Calculations on the reaction O-H* + SiHCl3 → O-SiHCl2* + HCl on methylated amorphous SiO2 (a model of SiOCH), with 2.8 Si-CH3 and 1.4 OH per nm² (1.45 nm² cell, gas at 10 Pa) with transition-state theory on optB88-vdW//r2SCAN+rVV10 (remark: r2SCAN+rVV10 missed its lab check on sticking probabilities; a higher saddle may lie on the way; one patch of a glass that a learned potential made; the slab may have a lower form) yield a Arrhenius activation energy of the reaction from the adsorbed state (250 °C) of 0.92 eV, a log10 of the rate constant of the reaction from the adsorbed state in s⁻¹ (250 °C) of 2.4, a log10 of the reverse rate constant in s⁻¹ (250 °C) of -0.4 and a log10 of the reaction probability per collision (250 °C) of -8.4.